otherwise H-covered Si(001)-2×1, band of the symmetric Ge-H stretch of GeH3 bonded to Ge (one mode per cell) at the reacting site after the step Ge2H6(g) → GeH3* + GeH3* (at the two atoms of one dimer (bare Si and bare Ge)), 2.4 nm² cell by rev-vdW-DF2 (remark: not checked against measurements; the product may have lower forms) => surface-normal component of the infrared intensity per cell 52 km/mol